Simulation summary

With DFT-r2SCAN, we obtain for a (010)-oriented slab of TiMo3 (approximately 9 Å thick, {110} in cubic notation) a work function φ of 4.6 eV. Calculations on orthorhombic UWC2 (001) (Pnma) (slab thickness = 16.5 Å) with PBEsol+SOC yield a work function φ of 4.8 eV. Calculations on orthorhombic K2PtAs2 (100) (Cmcm) (slab thickness = 9.5 Å) with DFT (LDA) (remark: doubtful) yield a work function φ of 2.5 eV. With DFT-PBEsol, we obtain for monoclinic In2Te (110) (C2/m) (slab thickness = 12.4 Å) a work function φ of 4.2 eV. With DFT-HSE06, we obtain for tetragonal MnGaSi (110) (I4/mmm) (slab thickness = 8.3 Å) (remark: doubtful) a work function φ of 4.4 eV. Calculations on tetragonal Zr5Ag (101) (P4/mmm) (slab thickness = 12.2 Å) with DFT-PBEsol yield a work function φ of 3.5 eV. With SCAN+rVV10, we obtain for tetragonal SrMg2PtSi (100) (I4mm) (slab thickness = 11.0 Å) a work function φ of 3.8 eV. Calculations on tetragonal TaSi2C3 (100) (I-4m2) (slab thickness = 9.5 Å) with DFT-PBEsol yield a work function φ of 4.3 eV. Calculations on a (010)-oriented slab of TiNb3Ga2 (film thickness ~13 Å, plane indexed on the ordered lattice, In replacing the outermost Ga atoms) with DFT-PBEsol yield a work function φ of 4.5 eV. Calculations on a (110) film of SrLa4Ag5 (about 8 Å thick) with optB88-vdW yield a work function φ of 2.4 eV. Calculations on rhombohedral Ca2NiCu (11-20) (R3m) (slab thickness = 6.1 Å) with DFT-HSE06 yield a work function φ of 3.2 eV. With TASK, we obtain for orthorhombic Pd8CuSi2 (001) (Immm) (slab thickness = 5.7 Å) a work function φ of 4.8 eV. With DFT (LDA), we obtain for hexagonal CaY2Ag6 (10-10) (P6/mmm) (slab thickness = 14.0 Å) a work function φ of 3.8 eV. Calculations on trigonal WTi2O6 (10-10) (P-31m) (slab thickness = 17.2 Å) with DFT-r2SCAN yield a work function φ of 3.1 eV. Calculations on cubic BaIrGe (001) (P213) (slab thickness = 10.1 Å) with rev-vdW-DF2 yield a work function φ of 3.0 eV. Calculations on L10 TaIr (110) (slab thickness = 4.0 Å) with DFT-r2SCAN yield a work function φ of 4.4 eV.